Within RPBE, HfPtP2Cl2 [P2/m] is found to have a calculated VBM–CBM gap of 0.00 eV.
Sn3Si7 [R3m] was studied in GFN1-xTB (tight binding), where its V/N equals 24.8 Å^3/atom.
Ge2Si3O10 [C2] was studied in PBEsol+D3, where its hole effective mass (harmonic mean over directions) equals 2.198 m_e.
LaSb3O9 [C2221] was studied in DFT (PBEsol), where its me* equals 0.50 m_e.
Within DFT (PBE), MgSnN2 [P3m1] ((11-20)-plane biaxial strain: +1.6%) is found to have a lattice constant a of 3.485 angstrom, a unit-cell parameter c of 5.686 angstrom, a ρ of 4.812 g/cm^3, an average distance from each atom to its closest neighbor of 2.074 angstrom, a shortest N–neighbor distance in the first coordination shell of 2.020 angstrom and a maximum distance from N to its first-shell neighbors of 2.200 angstrom.
Within MACE-MPA-0 (machine-learned potential), Zr2V3Ni [R-3m] is found to have a bulk modulus B0 of 125 GPa.
Hf2PtNiSi4 [Pm] was studied in SevenNet-l3i5 (machine-learned potential), where its polycrystalline shear modulus in the Voigt-Reuss-Hill approximation equals 35.17 GPa, its VRH Young's modulus equals 94.51 GPa, its ν_VRH equals 0.344, its aggregate compressional wave velocity VP equals 4.004 km/s, its polycrystalline shear wave velocity equals 1.954 km/s and its elastic Debye temperature θD equals 257.8 K.
LiInO2 [I41/amd] (uniaxially strained by -2% along [001]) was studied in DFT-LDA, where its calculated direct band gap equals 2.822 eV.
Within r2SCAN+D3(BJ)-ATM, Nb2SeS [P-6m2] is found to have an electronic density of states near the Fermi level (within about 0.2 eV) of 0.693 states/eV per atom and an average Fermi velocity of 4.825 10⁵ m/s.
Cu3In2GaSe6 [P-4m2] was studied in SevenNet-0 (machine-learned potential), where its lowest zone-center optical phonon frequency (negative if imaginary) equals 31.34 cm-1.
Within DFT (PBE), LiZr2S4 [C2/m] (-1.2% biaxial strain in the (100) plane) is found to have a V/N of 20.4 Å^3/atom.
Within PET-OMat-S (machine-learned potential), Mn2IrCo [C2/m] (remark: not the ground state) is found to have a bulk modulus B0 of 124 GPa.
Within HSE06@PBE, KBiHf2O6 [Pmm2] (uniaxially strained by +3% along [010], zero transverse strain) is found to have a calculated direct band gap of 4.704 eV.
CuSn4AuBi4 [C2] was studied in PBE+D3(BJ), where its electronic density of states near the Fermi level (within about 0.2 eV) equals 0.509 states/eV per atom.
ZnGeO3 [C2/m] (in the unit cell of ZnSnO3) was studied in HSEsol, where its calculated VBM–CBM gap equals 2.02 eV.
elpasolite Cs2NaBiF6 [Fm-3m] was studied in DFT (PBEsol) (remark: without LO-TO splitting), where its highest phonon wavenumber at q = 0 (without LO–TO splitting) equals 452 cm-1.